Computed values

1. tetragonal GaRu2P (space group P4/mmm), V_Ga^0, 32-atom cell: r2SCAN (remark: doubtful: the average over energy may be far from the value at the Fermi level itself, and can even change the other way) density of states within about 0.4 eV of the Fermi level 0.325 states/eV per atom
2. monoclinic Al4CuAg5 (space group Pm): PBEsol density of states within about 0.4 eV of the Fermi level 0.243 states/eV per atom
3. monoclinic Ga3In3N5As (space group Cm): HSE12s density of states within about 0.4 eV of the Fermi level 0.055 states/eV per atom
4. HfNi3Zn2 (space group P-3m1): HSE12s density of states within about 0.4 eV of the Fermi level 0.433 states/eV per atom
5. Nb5Si3 (space group Fmmm), Sb substituting for Si (site 3 of 3), 1 in 12: HSE06 density of states within about 0.4 eV of the Fermi level 0.356 states/eV per atom
6. trigonal Ni2Co5Ge4 (space group P3m1), Pt_Co (next to 7 Co, 6 Ge and 1 Ni), 1 in 15: AM05 density of states within about 0.4 eV of the Fermi level 0.911 states/eV per atom, spin polarisation near the Fermi level -30.72 %, largest spin moment on one atom 1.421 μB
7. ScZr2Rh4Zn (space group R-3m), Hg substituting for Zn, 1 in 4: r2SCAN+rVV10+SOC density of states within about 0.4 eV of the Fermi level 0.535 states/eV per atom
8. hexagonal MnO (space group P-62m): SOGGA11 density of states within about 0.4 eV of the Fermi level 0.581 states/eV per atom, largest spin moment on one atom 4.350 μB [measured: MnO (rock-salt, Fm-3m): ordered moment 4.7 μB (for Mn)]
9. La2AgGa10 (space group C2/m), Zn substituting for Ga (site 1 of 4), 1 in 40: HSE06 density of states within about 0.4 eV of the Fermi level 0.233 states/eV per atom
10. monoclinic Sn4Ga2In5 (space group C2/m), V_Sn^0 (8-fold site), 33-atom cell: HISS density of states within about 0.4 eV of the Fermi level 0.399 states/eV per atom
11. ZrReS4, Ta substituting for Re in a sheet, 1 in 6: PBEsol density of states within about 0.4 eV of the Fermi level 0.379 states/eV per atom
12. Ta3MoSi2C6 (space group P3m1), N substituting for C (site 5 of 6), 1 in 24: r2SCAN+SOC density of states within about 0.4 eV of the Fermi level 0.369 states/eV per atom
13. hexagonal AlFe3Hf2 (space group P6_3/mmc), Mo_Hf, 1 in 12: v2-sregTM density of states within about 0.4 eV of the Fermi level 0.629 states/eV per atom, spin polarisation near the Fermi level 12.16 %, net spin moment of the cell 22.59 μB, largest spin moment on one atom 1.577 μB
14. 211 MAX phase AlV2C, Y_V, 1 in 16: PBEsol density of states within about 0.4 eV of the Fermi level 0.540 states/eV per atom
15. tetragonal OsRb2CsO4 (space group I-4m2), Ir_Os, 1 in 4: r2SCAN+D3(BJ) (remark: doubtful: the cell's symmetry or starting geometry may have kept it from a lower structure) density of states within about 0.4 eV of the Fermi level 0.316 states/eV per atom, spin polarisation near the Fermi level 95.70 %
16. ZrRh6Ge4 (space group P-6m2), Sn substituting for Ge (6-fold site), 8.33% Sn: r2SCAN-L density of states within about 0.4 eV of the Fermi level 0.490 states/eV per atom
17. rhombohedral GaAu2PdSc4 (space group R-3m): MS0 density of states within about 0.4 eV of the Fermi level 0.583 states/eV per atom
18. monoclinic NbMg5O6 (space group C2/m): SCAN density of states within about 0.4 eV of the Fermi level 0.567 states/eV per atom
19. tetragonal Cu2Pd (space group I4/mmm), H_i^0, 27-atom cell: r2SCAN density of states within about 0.4 eV of the Fermi level 0.262 states/eV per atom
20. orthorhombic Cu2SrO3 (space group Cmmm), P_O (6-fold site), 1 in 18: PBEsol density of states within about 0.4 eV of the Fermi level 0.323 states/eV per atom
21. monoclinic Pt3SrP (space group Pm), Sr_Pt^0 (12-fold site), 30-atom cell: HSE06 density of states within about 0.4 eV of the Fermi level 0.351 states/eV per atom
22. orthorhombic AlAu3Y4 (space group Pmm2): PBEsol density of states within about 0.4 eV of the Fermi level 0.845 states/eV per atom
23. Zr3AlN (space group Cmcm), Hf substituting for Zr (14-fold site), 16.7% Hf: r2SCAN+SOC density of states within about 0.4 eV of the Fermi level 0.533 states/eV per atom
24. tetragonal Zn7CuBa2 (space group P-4m2): vdW-DF3-opt2 (remark: doubtful: it relaxed to a cell whose proportions differ from the given one's by over 8%) density of states within about 0.4 eV of the Fermi level 0.626 states/eV per atom
25. rhombohedral In4CuPd2 (space group R-3m): r2SCAN density of states within about 0.4 eV of the Fermi level 0.414 states/eV per atom
26. tetragonal Ni2PtSc3 (space group P4/mmm), Lu_Sc (8-fold site), 1 in 12: PBEsol density of states within about 0.4 eV of the Fermi level 0.654 states/eV per atom
27. trigonal SnSi6C (space group P3m1), V_Si^0 (site 2 of 6), 32-atom cell: WC density of states within about 0.4 eV of the Fermi level 0.213 states/eV per atom
28. NbIr3 (space group Pm-3m): TASK density of states within about 0.4 eV of the Fermi level 0.371 states/eV per atom
29. CaRh2GaGe (space group I4mm), neutral Rh vacancy, 25-atom cell: AM05 density of states within about 0.4 eV of the Fermi level 0.479 states/eV per atom
30. Cr3Si-type PtMo3, Nb_Mo, 1 in 24: HSE06 density of states within about 0.4 eV of the Fermi level 0.810 states/eV per atom
31. tetragonal AuFe2Hf5 (space group I4/mcm), Nb_Hf (14-fold site), 1 in 20: HISS density of states within about 0.4 eV of the Fermi level 0.523 states/eV per atom
32. tetragonal Ni2CoMgC (space group P4/mmm), V_Ni^0, 30-atom cell: BEEF-vdW density of states within about 0.4 eV of the Fermi level 0.588 states/eV per atom